Formula & Space group & System & Functional & Volume [Å³ per atom] \\
\hline
Cd4S2SeTe & R3m & +0.75% uniaxial strain along [1-100] & Stillinger-Weber (force field) & 28 \\
ZnPdAuMg & F-43m & - & MACE-MPA-0 (machine-learned potential) & 16 \\
ZnNi6W & P4/mmm & - & DFT-r2SCAN & 11 \\
HfTi2Ag2NiAl3 & Amm2 & - & AM05 & 16 \\
BiSb3Te6 & Cm & - & SCAN+rVV10 & 34 \\
MoWSnS6 & Cm & ε_[010] = -1%, uniaxial & SCAN+rVV10 & 20 \\
ZnFe2MnN & P4/mmm & - & PET-OMat-S (machine-learned potential) & 11 \\
Ag2RbKSe2 & P4mm & - & DFT-r2SCAN & 27 \\
Lu2RuNi3 & R-3m & - & PET-OMat-S (machine-learned potential) & 15 \\
Cs2PbClI3Br2 & Fmm2 & - & DFT-r2SCAN & 42 \\
TiCdTeO6 & P312 & - & SevenNet-0 (machine-learned potential) & 13 \\
Pd5Ge & R32 & - & DFT-HSE06 & 15 \\